Calculated properties

With TM, we obtain for a neutral tellurium-site vacancy in CsLaTe$_2$ (space group R-3m, No. 166) (28-atom supercell, referenced to the pure elements) (remark: doubtful: it includes the strain energy of another functional's geometry) a formation energy E$_f$ of 4.0 eV.